Simulation summary

Task: estimate the r2SCAN meta-GGA result for Sr₂ZnNi₃Si₄N₂ (C222).
Answer: crystal density 5.144 g/cm^3, avg. NN distance rNN 2.091 angstrom, a-axis lattice constant 5.503 angstrom, cell length b 11.93 angstrom, cell parameter along the c axis 5.480 angstrom and mean nearest-neighbour (NN) distance of nickel for a coordination number of 4 2.284 angstrom